Within LDA, Br1 O6 Pd1 Rb1 (P312, no. 149) (in the CsPdO6Br lattice) is found to have a calculated band gap of 1.5 eV. BaNiGe (P4/nmm) (on the lattice of CaNiGe) was studied in TM, where its density of states within about 0.2 eV of the Fermi level equals 0.843 states/eV per atom.